Calculated properties

HSE06 run on w-AlN, pair made of magnesium replacing aluminum and zinc replacing aluminum, charge 0, spin 1, about Cs symmetry, nucleus: N with 3 Al at 1.86 to 1.89 Å and 1 Zn at 1.93 Å, 3.18 Å from the atom with the most spin, mean of 2 alike finished: p-projected spin magnetization within the atom's PAW sphere = 0.098 electrons
TASK on r²SCAN+rVV10 geometries run on MFM capacitor at V = 0 (film: Pca21 Hf₀.₅Zr₀.₅O₂ (001), both electrodes: Mo (110)), 8-cation-layer film, cation-ordered, strained bcc Mo electrodes matching the film, abrupt single domain, cubic fluorite taken as zero polarization, Ti in place of Mo in the top electrode's first plane (remark: not checked against measurements; a band edge is near the Fermi level in r2SCAN+rVV10, so carriers may spill into the film; electrons in the film probably pin an interface's barrier) finished: ferroelectric modulation of the two-interface mean electron barrier (P↑ minus P↓) = -0.54 eV
r2SCAN run on non-crystalline In-Ga oxide of metal composition In:Ga = 1:5, O atom (bonded to 1 In and 2 Ga; 2.80 Å from the defect) at an O vacancy holding one H (charge +1; as H on metal; the missing O was bonded to 3 Ga; nearest metals Ga at 1.9 Å, Ga at 2.1 Å, Ga at 2.4 Å, Ga at 3.4 Å and Ga at 3.6 Å) (remark: not checked against measurements; a learned potential made the glass; includes a lasting rearrangement of the glass; without the cell's charged background, about 0.2 eV higher per unit of positive charge; with the core hole its sign may differ) finished: O 1s binding energy shift without final-state effects, relative to the O average in the defect-free film = -0.18 eV, initial-state contribution to the O 1s binding energy shift, referenced to the same atom with no defect present = 0.01 eV
transition-state theory on rev-vdW-DF2//r²SCAN+rVV10 run on hydrogen-passivated (2×1) reconstruction of the germanium (001) surface, outside the reaction site, reaction GeH2* → Ge* + H2(g) (elimination from an adsorbed fragment; the group's H leaves with one of its own H atoms) bridging neighbouring atoms of two dimers in one row (Ge and Ge), 2.56 nm² surface cell (remark: not checked against measurements) finished: log10[k(300 °C)/s⁻¹] = 1.9, log10[k(400 °C)/s⁻¹] = 3.7, log10[k(500 °C)/s⁻¹] = 5.0